K5Br4I (space group C2/m) | GGA-PBEsol | heat of formation: -1.82 eV per atom
Al2FeIr2PdTi2 (space group P-4m2, no. 115) | r²SCAN | net magnetic moment μ: 0.10 μ_B/atom